Computed values

crystal & case & method & remark & reaction energy for separately adsorbed reactants and products [eV] \\
\hline
the reaction cod* → cyclo[CH2CH2CHCHCH2CHCHCH]* + H* on Ir(100) & cod: 1,5-cyclooctadiene & r²SCAN+rVV10//rev-vdW-DF2 & not checked against measurements & -0.87 \\
CH3CH2OH(ads) → CH3CHOH(ads) + H(ads) on Me-amd-precovered (2.5 nm⁻²) Rh(111) & 1.57 nm² cell, Me-amd: N,N'-dimethylacetamidinate & RPBE//rev-vdW-DF2 & not checked against measurements & 0.44 \\
H2(ads) → 2 H(ads) on the Ru(0001) surface with a preadsorbed Me-amd coverage of 3.1 nm⁻² & 1.59 nm² cell, Me-amd: N,N'-dimethylacetamidinate & optB88-vdW//rev-vdW-DF2 & not checked against measurements; an adsorbed state may be short-lived & -0.79 \\